Calculated properties

compound & case & method & remark & log10 of the rate constant of the forward reaction in s⁻¹ at 200 °C & log10 of the rate constant of the forward reaction in s⁻¹ at 300 °C & log10 of the rate constant of the forward reaction in s⁻¹ at 400 °C & log10 of the reverse reaction rate per site in s⁻¹ at unit coverages and 300 °C \\
\hline
reaction Ru(cyclo[CH2CHCHCHCHCH])(PhEt)* → Ru(PhEt)* + cyclo[CH2CHCHCHCHCH]* on Ru(0001) & PhEt: ethylbenzene & harmonic transition-state theory on RPBE//rev-vdW-DF2 & the saddle has no imaginary mode on a rigid slab; the barrier may be far too high, as the path may not begin at the reactant's lowest pose; DFT didn't follow the whole path & 3.5 & 5.1 & 6.3 & -9.2 \\